First-principles data

- monoclinic Ce2 F12 Fr5 (C2/m, no. 12): HSE06 hybrid DFT largest unsigned sphere-projected magnetic moment among cerium sites 0.48 μB
- orthorhombic Al1 Co1 Ni1 Sc2 (Imm2, no. 44): r2SCAN meta-GGA ⟨V_Bader⟩(Sc) 11.3 Å³, ⟨V_Bader⟩(Co) 22.4 Å³, ⟨V_Bader⟩(Ni) 21.6 Å³, ⟨V_Bader⟩(Al) 12.5 Å³
- monoclinic Bi2 Ce1 Rb3 Te6 (C2/m, no. 12): r2SCAN+rVV10 E_form -1.03 eV/atom
- SrMg30ZnO32 (P4/mmm): r2SCAN meta-GGA abs(C_Q) for Zn 28.6 MHz, highest nuclear quadrupole resonance frequency of zinc 8.57 MHz
- Rb4Na2BiP (P-6m2): r2SCAN+rVV10 shifted to the HSE06 gap refractive index perpendicular to the c axis at 589 nm 2.98, refractive index n_c at 589 nm 3.12
- BaPtSb (P63/mmc): r2SCAN+rVV10 unscreened Drude plasma energy 4.28 eV, lowest unscreened intraband plasma energy over electric-field directions 1.14 eV, energy of the lowest-lying plasmon 2.92 eV, spectral width of the transmission window above the plasmon 0.00 eV, −Re(ε)/Im(ε) at a wavelength of 633 nm 0.40, solar absorptance α_s (opaque) 50 %
- cubic Cr1 Ru2 Sb1 (Fm-3m, no. 225): r2SCAN meta-GGA plasma frequency 2.62 eV, rms band velocity at the Fermi level 2.22 ×10⁵ m/s, ρ·λ 17.5 ×10⁻¹⁶ Ω m²
- orthorhombic Al1 Y6 Zn5 (Cmmm, no. 65): r2SCAN meta-GGA C11 123 GPa, C12 19.8 GPa, C13 49.1 GPa, C22 129 GPa, C23 48.3 GPa, C33 101 GPa
- tetragonal Co1 Rh2 Ta1 (P4/mmm, no. 123): r2SCAN meta-GGA mean Bader charge on tantalum atoms 1.49 e, mean Bader charge on cobalt atoms 0.03 e, mean Bader charge on rhodium atoms -0.76 e
- TaIrB3 (Cmcm): r2SCAN meta-GGA absorption cross section per particle volume (C_abs/V) for a small sphere immersed in water, 400 to 700 nm 12 μm²/μm³, absorption cross section per particle volume (C_abs/V) for a small sphere immersed in water, 700 to 1350 nm 4.5 μm²/μm³
- cubic Co4 Sc1 Ta1 (F-43m, no. 216): r2SCAN meta-GGA plasma frequency 3.02 eV, rms band velocity at the Fermi level 2.77 ×10⁵ m/s, ρ·λ 16.2 ×10⁻¹⁶ Ω m², spin polarization of the current 41 %
- monoclinic O2 Ti1 (C2/m, no. 12): r2SCAN meta-GGA ⟨V_Bader⟩(Ti) 6.9 Å³, ⟨V_Bader⟩(O) 13.0 Å³
- Y4Bi2S9 (P-3c1): r2SCAN+rVV10 energy above the convex hull 40 meV atom⁻¹, cohesive energy of the solid 5.07 eV/atom, D_calc 4.57 g/cm^3, energy of formation including the spin-orbit interaction -1.681 eV/atom
- rhombohedral Ba2 Cl1 N1 (R-3m, no. 166): r2SCAN+rVV10 in-plane (ab) hole effective mass 1.8 mₑ, hole eff. mass (c direction) 3.1 mₑ
- trigonal In1 O6 Rh1 Sb1 (P-31c, no. 163), 121Sb Mössbauer effect: r2SCAN meta-GGA isomer shift (IS) at the Sb site relative to InSb 7.04 mm/s, signed quadrupole coupling constant (QCC) of Sb -2.54 mm/s, electric field gradient V_zz at Sb 5.80 ×10²¹ V/m², η_Q(Sb) 0.00
- trigonal Co1 F6 Na1 Rh1 (P312, no. 149): r2SCAN+U volume per atom 12.9 Å³/atom
- orthorhombic Mg1 Sb2 Zr1 (Imm2, no. 44): r2SCAN+rVV10 bulk resistivity times mean free path along the axis where the product is largest 67.5 ×10⁻¹⁶ Ω m²
- monoclinic Br12 Cd5 Ge1 (C2/m, no. 12): r2SCAN+rVV10 volume per atom 28.8 Å³/atom
- La3AuSi3 (Imm2): r2SCAN meta-GGA magnetic moment per atom 0.00 μ_B/atom
- tetragonal Mn1 Se5 Sn4 (I4, no. 79): r2SCAN+rVV10 C11 108 GPa, C12 22.6 GPa, C13 5.5 GPa, C33 73.0 GPa, C44 9.8 GPa, C66 28.9 GPa
- monoclinic La2 O5 Si1 (C2/c, no. 15): r2SCAN meta-GGA C46 6.0 GPa
- Hf3Mo2Pt (P-3m1): r2SCAN meta-GGA plasma frequency 4.46 eV, rms band velocity at the Fermi level 4.37 ×10⁵ m/s, ρ·λ 11.9 ×10⁻¹⁶ Ω m², smallest principal plasma frequency 4.11 eV, largest principal value of ω_p 4.62 eV, ρ_0λ along the best axis 11.1 ×10⁻¹⁶ Ω m²
- orthorhombic H1 K1 O6 P1 V1 (Pbca, no. 61): r2SCAN meta-GGA E_form -2.30 eV/atom
- orthorhombic N3 Nb1 Th1 (Cmcm, no. 63): r2SCAN meta-GGA calculated bandgap 1.36 eV
- monoclinic Ac1 H8 K1 N4 (C2/c, no. 15): r2SCAN shifted to the HSE06 gap long-wavelength refractive index 1.64, high-frequency dielectric constant 2.67, real part of the complex refractive index at 589 nm 1.66, birefringence Δn at long wavelengths 0.039, refractive-index anisotropy at 589 nm 0.051, V_d 31
- monoclinic Ge3 Ni7 (C2/m, no. 12): r2SCAN meta-GGA ε_2^inter(3 eV) 9.3, ε_2^inter(5 eV) 10
- monoclinic Ag2 Ce1 S6 Sc2 (C2/m, no. 12): r2SCAN meta-GGA effective mass of electrons 44.00 mₑ
- BaCd2AsP (P3m1): r2SCAN+rVV10 E_form -0.78 eV/atom
- Pd12GaSn3 (P4/mmm): r2SCAN meta-GGA ε_2^inter(0.5 eV) 27, ε_2^inter(0.75 eV) 30, ε_2^inter(1 eV) 33, ε_2^inter(1.25 eV) 48, ε_2^inter(1.5 eV) 52, ε_2^inter(2 eV) 32
- rhombohedral Cr1 Mn3 S8 (R-3m, no. 166): r2SCAN+rVV10 ⟨V_Bader⟩(Mn) 8.8 Å³, ⟨V_Bader⟩(Cr) 9.0 Å³, ⟨V_Bader⟩(S) 23.0 Å³
- tetragonal As2 Cu1 Gd2 O2 Zn1 (P-4m2, no. 115): r2SCAN meta-GGA electric field gradient V_zz at Gd 12.6 ×10²¹ V/m², η_Q(Gd) 0.03, abs(C_Q) for Gd 385 MHz, highest nuclear quadrupole resonance frequency of gadolinium 193 MHz, electric field gradient V_zz at Cu 1.21 ×10²¹ V/m², η_Q(Cu) 0.00
- hexagonal Dy5 Ni1 Pb3 (P63/mcm, no. 193): r2SCAN meta-GGA plasma frequency 2.21 eV, rms band velocity at the Fermi level 2.42 ×10⁵ m/s, ρ·λ 27.3 ×10⁻¹⁶ Ω m², smallest principal plasma frequency 1.73 eV, largest principal value of ω_p 2.95 eV, ρ_0λ along the best axis 17.6 ×10⁻¹⁶ Ω m²